formula, space group, functional, result
CaAgIn, Imm2, r2SCAN meta-GGA, plasma energy 4.05 eV; square root of the mean-square Fermi velocity 5.61 ×10⁵ m/s; figure of merit ρ0λ 19.5 ×10⁻¹⁶ Ω m²; minimum unscreened plasma frequency 3.09 eV; largest principal plasma frequency 4.77 eV; ρλ product along the best axis 16.1 ×10⁻¹⁶ Ω m²
NiAgTe, F-43m, r2SCAN meta-GGA, plasma energy 5.07 eV; square root of the mean-square Fermi velocity 5.66 ×10⁵ m/s; figure of merit ρ0λ 11.1 ×10⁻¹⁶ Ω m²
Sn4Au3AgCa2, P-4m2, r2SCAN meta-GGA, plasma energy 5.13 eV; square root of the mean-square Fermi velocity 8.15 ×10⁵ m/s; figure of merit ρ0λ 15.9 ×10⁻¹⁶ Ω m²; minimum unscreened plasma frequency 4.98 eV; largest principal plasma frequency 5.20 eV; ρλ product along the best axis 15.0 ×10⁻¹⁶ Ω m²
SnPt4Sb3, Pmm2, r2SCAN meta-GGA, plasma energy 5.29 eV; square root of the mean-square Fermi velocity 7.29 ×10⁵ m/s; figure of merit ρ0λ 13.8 ×10⁻¹⁶ Ω m²; minimum unscreened plasma frequency 4.99 eV; largest principal plasma frequency 5.61 eV; ρλ product along the best axis 11.8 ×10⁻¹⁶ Ω m²
Pt2PdW, P4/mmm, r2SCAN meta-GGA, plasma energy 6.91 eV; square root of the mean-square Fermi velocity 5.88 ×10⁵ m/s; figure of merit ρ0λ 6.54 ×10⁻¹⁶ Ω m²; minimum unscreened plasma frequency 5.25 eV; largest principal plasma frequency 7.60 eV; ρλ product along the best axis 5.48 ×10⁻¹⁶ Ω m²
Au3Pd4Ge, I4/mmm, r2SCAN meta-GGA, plasma energy 5.16 eV; square root of the mean-square Fermi velocity 6.24 ×10⁵ m/s; figure of merit ρ0λ 12.6 ×10⁻¹⁶ Ω m²; minimum unscreened plasma frequency 4.96 eV; largest principal plasma frequency 5.53 eV; ρλ product along the best axis 12.1 ×10⁻¹⁶ Ω m²
Al2Ir2NiCrZr2, P-4m2, r2SCAN meta-GGA, plasma energy 2.85 eV; square root of the mean-square Fermi velocity 5.17 ×10⁵ m/s; figure of merit ρ0λ 33.6 ×10⁻¹⁶ Ω m²; minimum unscreened plasma frequency 0.66 eV; largest principal plasma frequency 4.85 eV; ρλ product along the best axis 12.0 ×10⁻¹⁶ Ω m²
GaCuSc2, Fm-3m, r2SCAN meta-GGA, plasma energy 3.56 eV; square root of the mean-square Fermi velocity 4.14 ×10⁵ m/s; figure of merit ρ0λ 16.6 ×10⁻¹⁶ Ω m²
LaRu4B4, P42/n, r2SCAN meta-GGA, plasma energy 2.23 eV; square root of the mean-square Fermi velocity 1.78 ×10⁵ m/s; figure of merit ρ0λ 18.9 ×10⁻¹⁶ Ω m²; minimum unscreened plasma frequency 2.06 eV; largest principal plasma frequency 2.55 eV; ρλ product along the best axis 14.5 ×10⁻¹⁶ Ω m²
Cu4AgAu7, P-1, r2SCAN meta-GGA, plasma energy 7.30 eV; square root of the mean-square Fermi velocity 10.8 ×10⁵ m/s; figure of merit ρ0λ 10.3 ×10⁻¹⁶ Ω m²; minimum unscreened plasma frequency 6.65 eV; largest principal plasma frequency 7.81 eV; ρλ product along the best axis 9.14 ×10⁻¹⁶ Ω m²
Pt2PdCaB, P4/mmm, r2SCAN meta-GGA, plasma energy 4.05 eV; square root of the mean-square Fermi velocity 4.52 ×10⁵ m/s; figure of merit ρ0λ 17.5 ×10⁻¹⁶ Ω m²; minimum unscreened plasma frequency 3.99 eV; largest principal plasma frequency 4.18 eV; ρλ product along the best axis 17.4 ×10⁻¹⁶ Ω m²
Hg2Ho, P6/mmm, r2SCAN meta-GGA, plasma energy 5.63 eV; square root of the mean-square Fermi velocity 7.56 ×10⁵ m/s; figure of merit ρ0λ 12.4 ×10⁻¹⁶ Ω m²; minimum unscreened plasma frequency 4.89 eV; largest principal plasma frequency 6.87 eV; ρλ product along the best axis 8.25 ×10⁻¹⁶ Ω m²
ScZnLa2S5, Cmc21, r2SCAN meta-GGA, plasma energy 2.35 eV; square root of the mean-square Fermi velocity 4.91 ×10⁵ m/s; figure of merit ρ0λ 45.4 ×10⁻¹⁶ Ω m²; minimum unscreened plasma frequency 0.71 eV; largest principal plasma frequency 3.16 eV; ρλ product along the best axis 26.2 ×10⁻¹⁶ Ω m²
CrPtSe4, C2/m, r2SCAN+rVV10, plasma energy 2.70 eV; square root of the mean-square Fermi velocity 3.83 ×10⁵ m/s; figure of merit ρ0λ 28.7 ×10⁻¹⁶ Ω m²; minimum unscreened plasma frequency 2.01 eV; largest principal plasma frequency 3.25 eV; ρλ product along the best axis 20.2 ×10⁻¹⁶ Ω m²
Mo5W, Cmmm, r2SCAN meta-GGA, plasma energy 7.76 eV; square root of the mean-square Fermi velocity 8.30 ×10⁵ m/s; figure of merit ρ0λ 7.22 ×10⁻¹⁶ Ω m²; minimum unscreened plasma frequency 7.58 eV; largest principal plasma frequency 7.91 eV; ρλ product along the best axis 6.88 ×10⁻¹⁶ Ω m²
Tl5AsTe, P21/m, r2SCAN+rVV10, plasma energy 1.14 eV; square root of the mean-square Fermi velocity 3.08 ×10⁵ m/s; figure of merit ρ0λ 132 ×10⁻¹⁶ Ω m²; minimum unscreened plasma frequency 0.85 eV; largest principal plasma frequency 1.32 eV; ρλ product along the best axis 100 ×10⁻¹⁶ Ω m²